First-principles data

At the dielectric-dependent PBE0 level, the amorphous Y$_{0.6}$B$_{0.4}$O$_{0.91}$N$_{0.39}$–GaN interface (remark: a learned potential made the glass) shows a calculated energy gap of the insulator of 4.865 eV.